DFT results

When a surface Si atom (bonded to 4 O; 2.3 Å below the surface's top heavy atom; one of 4 alike) of (101) surface of α-cristobalite SiO2 with a single-silanol density of 4.9 nm⁻² is calculated with r²SCAN+rVV10, the shortest bond length Si-O is 1.61 Å and the longest bond length Si-O is 1.62 Å.
When a Si atom (bonded to 4 O, and to O of the surface) of intact adsorbed Si(OEt)4 on a-HfO2 with OH coverage of 6.7 nm⁻² (θ = 0.84 nm⁻²) is calculated with r²SCAN+rVV10 (remark: one small patch, and a learned potential made the glass; a bond of the surface opens), the shortest bond length Si-O is 1.64 Å, the longest bond length Si-O is 1.72 Å, the bond length Si-O (to the surface) is 1.88 Å and the height above the adsorbate-free surface's top heavy atom is -0.1 Å.